{"formula": "tetragonal Al₂FeMn", "sg": "P4/mmm", "case": "zinc at the iron position, on 1 of 8 sublattice sites", "xc": "GAM", "D(E) averaged from about 0.4 eV below to about 0.4 eV above EF [states/eV per atom]": 0.938, "spin polarisation near the Fermi level [%]": -61.62}